First-principles data

3C-SiC in F-43m, Br on C's site / r2SCAN with HSE06 band edges / transition level above valence band (+2/+1) 1.78 eV / transition level below conduction band (+2/+1) 0.45 eV
tetragonal (P42/nmc) HfO2 with Lu on 18.8% of the cation sites and compensating vacancies on 4.69% of the O sites, stress-free, one quasi-random Hf26Lu6O61 cell / HSE06 on r2SCAN+rVV10 geometries (remark: not checked against measurements; the tetragonal cell is distorted, and is tetragonal only on average; nearer to cubic than to tetragonal) / calculated band gap (counting any defect levels) 5.88 eV
decomposition of adsorbed SiIN(C(CH3)(NCH(CH3)2))(CH(CH3)2) to adsorbed N,N'-diisopropylacetamidinate and adsorbed SiI on the Ni termination of δ-Ni2Si(100) (indexed with b < a < c), iPr-amd: N,N'-diisopropylacetamidinate / harmonic transition-state theory on rev-vdW-DF2 (remark: this method missed its lab check on barriers; a bond is so stretched that an adsorbate may be little more than its pieces; the surface itself rearranges; the barrier may be too low, as DFT didn't follow the whole path) / log10 of the backward rate constant in s⁻¹ (300 °C, per site at unit coverages) 5.2
[TaO(OH)4(H2O)]⁻ in aqueous solution, singlet state, distorted octahedral geometry / ωB97M-V/SMD//B3LYP-D4 with no outer waters / Wiberg bond order from Ta to oxo 1.60 / lowest Wiberg bond order from Ta to hydroxide 0.65 / highest Wiberg bond order from Ta to hydroxide 0.76 / Wiberg bond order from Ta to water 0.16
TiN(111), with a full layer of O in the places of the next N, and H on one O in three, tetrakis(dimethylamido)zirconium adsorbed, 0.93 nm² cell / r2SCAN+rVV10 (remark: a lower, reacted state exists) / change in the cell's dipole moment on adsorption (positive if its positive end points outward) -0.08 e Å / change in work function on adsorption 0.14 eV / zero-point correction to the adsorption energy 0.02 eV / harmonic entropy of adsorption (250 °C, 1 bar) -200 J/(mol K)
ZnO (wurtzite), Li content 8.33% and Sc content 8.33% of cation sites, unstressed, disorder represented by a single Zn40Li4Sc4O48 quasirandom cell / PBEsol (remark: not checked against measurements) / longitudinal sound speed along c at open circuit 5.67 km/s
dissociative (e,2e) reaction of gas-phase C2F5COF leading to atomic F and rearranged CF2CF2CFO⁺, parent molecule: pentafluoropropionyl fluoride / ωB97M-V//ωB97X-D3(BJ) / thermochemical threshold energy at 0 K 14.06 eV
electron-impact ion-pair formation from gas-phase SO2 giving SO⁺ and O⁻ / ωB97M-V//ωB97X-D3(BJ) (remark: not checked against measurements) / thermochemical threshold energy at 0 K 14.35 eV